{"compound": "covellite CuS", "method": "r2SCAN", "ΔE_f [eV atom⁻¹]": -0.3, "experiment": "formation enthalpy = -53 kJ/mol (hexagonal)"}
{"compound": "Sc5Ni4Si6", "space_group": "Immm", "method": "PBEsol", "shear modulus [GPa]": 84, "elastic modulus (E) [GPa]": 208}
{"compound": "tetragonal Sc₅In₆", "space_group": "P4/mmm, #123", "method": "PBEsol", "theoretical density [g/cm³]": 6.22, "energy above the convex hull of competing phases [meV atom⁻¹]": 42, "density of states at the Fermi energy [per eV per atom]": 0.67}
{"compound": "(101) monoclinic MgNb₂O₆ surface", "space_group": "P2₁/c, #14", "system": "different surface termination", "method": "r2SCAN", "E_surf [J/m^2]": 0.9}
{"compound": "(100) tetragonal CaTiO₃ surface", "method": "r2SCAN+rVV10", "E_surf [J/m^2]": 1.4}
{"compound": "Sc15In16TiS48", "space_group": "P1", "method": "HSE06+D3", "ΔE_f [eV atom⁻¹]": -1.4}
{"compound": "orthorhombic PbLa₃Te₂", "space_group": "Immm, #71", "method": "r2SCAN", "adsorption energy E_ads of H at the r2SCAN level [eV]": 0.16, "adsorption energy E_ads of Cl at the r2SCAN level [eV]": -2.05, "E_ads(H) − E_ads(Cl) (r2SCAN) [eV]": 2.21}
{"compound": "orthorhombic InAsSe", "space_group": "Pnma, #62", "system": "neutral Se monovacancy, Se-rich", "method": "r2SCAN+rVV10", "formation energy [eV]": 1.8}
{"compound": "cubic ZrPtCu₄", "space_group": "F4̄3m, #216", "method": "r2SCAN", "shear modulus [GPa]": 76, "elastic modulus (E) [GPa]": 199}
{"compound": "orthorhombic Th₅Al₆", "space_group": "Cmmm, #65", "method": "r2SCAN", "bulk modulus K [GPa]": 78}
{"compound": "monoclinic Pt₃Sn₂Sb₄", "space_group": "Pm, #6", "system": "O interstitial", "method": "PBEsol", "O–host binding energy for a single guest atom [eV]": 0.92, "change in cell volume induced by one extra oxygen atom [Å³]": 8.6, "total magnetic moment of the cell with one extra O atom relative to the pristine cell [μB]": 0.00}
{"compound": "(110) tetragonal ordered W₀.₅Mo₀.₅Si₂ surface", "space_group": "P4/mmm, #123", "method": "the study of adsorption in HSE06 (starting from r2SCAN's structures)", "hybrid-DFT (HSE06) adsorption energy for *O [eV]": -0.973}
{"compound": "(114) D023 ZrAl₃ surface", "space_group": "I4/mmm, #139", "method": "r2SCAN", "WF [eV]": 4.3, "experiment": "ZrAl3 (phase not stated): work function = 3.31 eV (1400 K, approximate)"}
{"compound": "monoclinic CaLaFeSnO₆", "space_group": "Pc, #7", "method": "HSE06 (on a learned potential's structures, which DFT didn't relax again where its forces were small, with any size correction from that potential's own relaxations, and in HSE06's lattice)", "remark": "here with no correction for the supercell's size", "E_m(V_O) along the lowest-barrier path (HSE06) [eV]": 0.73}
{"compound": "Sr2Ti3Ta4O18", "space_group": "P21/c", "method": "an optimally tuned hybrid (PBE-based, with a spin-orbit correction)", "calculated E_g^dir − E_g (optimally tuned hybrid) [eV]": 0.08}
{"compound": "(100) monoclinic ordered Hf₁.₅Zr₀.₅N surface", "space_group": "C2/m, #12", "method": "r2SCAN", "E_surf [J/m^2]": 2.3}